formula; space group; case; functional; remark; result
Ca2MgRhO6; R-3; -3.6% biaxial strain in the (0001) plane, other dimensions held; PBEsol; "not the ground state; doubtful"; "energy relative to the unstrained cell 37.69 meV/atom; mean in-plane stress, positive in tension -15.86 GPa"
zinc selenide; P6₃mc; ε_[112̄0] = -2.4%, uniaxial; r2SCAN; -; "energy relative to the unstrained cell 3.479 meV/atom; uniaxial stress, positive in tension -2.070 GPa"
silver indium selenide; R3̄m; ε_[112̄0] = +2%, uniaxial; PET-OMAD-S (machine-learned potential); -; "energy relative to the unstrained cell 1.662 meV/atom; uniaxial stress, positive in tension 1.253 GPa"
21H-silicon carbide; P3m1; (0001) biaxial strain, ε∥ = +3%, ε⊥ = 0; r²SCAN+D3(BJ); -; "energy relative to the unstrained cell 34.45 meV/atom; mean in-plane stress, positive in tension 16.82 GPa"
β-quartz-type aluminum phosphate; -; (0001) biaxial strain, ε∥ = +2%, ε⊥ = 0; SevenNet-0 (machine-learned potential); -; "energy relative to the unstrained cell 8.648 meV/atom; mean in-plane stress, positive in tension 4.679 GPa"
HgSb₂SeSCl₂; Cm; ε_biax = -1% in the (100) plane; r2SCAN; -; "energy relative to the unstrained cell 0.678 meV/atom; mean in-plane stress, positive in tension -0.321 GPa"
ordered AlAs₀.₄Sb₀.₆; R3̄m; +2% strain along [0001], no Poisson relaxation; PET-OMat-S (machine-learned potential); -; "energy relative to the unstrained cell 1.808 meV/atom; uniaxial stress, positive in tension 1.298 GPa"
Sn₇S₆Se; R3̄; ε_biax = +1.5% in the (112̄0) plane; PBEsol; -; "energy relative to the unstrained cell 3.136 meV/atom; mean in-plane stress, positive in tension 1.407 GPa"
K2LiScBr6; I4/m; +1.5% biaxial strain in the (001) plane; PET-OMat-S (machine-learned potential); -; "energy relative to the unstrained cell 0.893 meV/atom; mean in-plane stress, positive in tension 0.304 GPa"
Sc₄Co₂NiZn; R3̄m; ε_[11̄00] = +3%, uniaxial; MACE-MPA-0 (machine-learned potential); -; "energy relative to the unstrained cell 4.924 meV/atom; uniaxial stress, positive in tension 3.196 GPa"
C₆H₆N₄O₂; P1̄; ε_biax = -3% in the (001) plane; rVV10; -; "energy relative to the unstrained cell 1.627 meV/atom; mean in-plane stress, positive in tension -0.964 GPa"
Sn₂Pb₃Si₃; Amm2; ε_biax = +0.75% in the (001) plane; PET-MAD-S 1.6 (machine-learned potential); -; "energy relative to the unstrained cell 0.748 meV/atom; mean in-plane stress, positive in tension 0.508 GPa"